- Fr₃CoO₃(O₂) in Ima2: r²SCAN+U volume 28.1 Å³/atom
- SrCuTeF in P4/nmm: r²SCANh volume 20.7 Å³/atom
- KCo₂P₂ in I4/mmm, double counting: fixed, kelvin: 600: PBEsol+DMFT at 600 K with a fixed double counting magnetic ions' share of the states at the poorer edge of the gap by DMFT, taken as 0 if there is no gap or a wide band sets it 0.0 %
- Ba₂MgMoO₆ in R-3m: r²SCAN density 5.91 g/cm³, energy above competing phases 45 meV/atom, cohesive energy 5.69 eV/atom
- NaPt₂BeB in Fdd2: PBE density 9.29 g/cm³, cohesive energy 4.86 eV/atom, states at Fermi level 0.06 per eV per atom
- LaHfSbO₆ in P-6c2: r²SCAN density 6.81 g/cm³, energy above competing phases 44 meV/atom, cohesive energy 6.26 eV/atom
- FeClF2 in C2221: r²SCAN+U largest altermagnetic splitting 0.18 eV, mean altermagnetic splitting 0.036 eV, lead of the best altermagnetic order over the best other 28.6 meV per magnetic atom
- LiThSi in I4/mmm: r²SCAN density 6.45 g/cm³, cohesive energy 4.52 eV/atom, states at Fermi level 0.62 per eV per atom
- galena (PbS): r²SCAN+rVV10 density 7.58 g/cm³, cohesive energy 3.76 eV/atom; vs measured: density 7.597 g/cm³ (galena, at STP), cohesive energy 574.2 kJ/mol (298 K)
- KTlAg₂Se₂ in P2₁/m: r²SCAN+rVV10 net moment 0.00 μB/atom
- Ho₂AlSi₂ in Immm: PBE shear modulus 59 GPa, Young's modulus 146 GPa
- IrSeBr in Pmn2₁: r²SCAN+rVV10 density 9.22 g/cm³, energy above competing phases 213 meV/atom, cohesive energy 4.09 eV/atom
- MnPtSi in Pnma, double counting: fixed, kelvin: 600: PBEsol+DMFT at 600 K with a fixed double counting, paramagnetic paramagnet's gap by DMFT 0.0 eV, paramagnet's largest lasting local moment along one axis by DMFT 3.3 μB, largest instantaneous local moment along one axis by DMFT 3.51 μB
- K₃Ta₃O₆(BO₃)₂ in P-62m: r²SCAN energy of formation -2.87 eV/atom
- tetradymite (Bi₂Te₂S): r²SCAN+rVV10 energy of formation -0.34 eV/atom
- PtSiS in Pca2₁: r²SCAN energy of formation -0.83 eV/atom